DFT results

Crystal	Space group	Functional	Remark	Result
Bi₃AsSe₃O₄	#38	PBEsol	doubtful	hole conductivity effective mass (directional harmonic mean) 0.435 m_e
Cu3AgSi2S2Se4	P1	r2SCAN	-	hole conductivity effective mass (directional harmonic mean) 0.769 m_e; mixing energy relative to Cu₂SiSSe₂ and Ag₂SiSSe₂ in the Cmc21 structure 8.179 meV per atom
Lu₂O₂Se	#194	r2SCAN+D3(BJ)	-	hole conductivity effective mass (directional harmonic mean) 0.668 m_e
LaCoPoO₆	#149	r2SCAN	doubtful	hole conductivity effective mass (directional harmonic mean) 3.218 m_e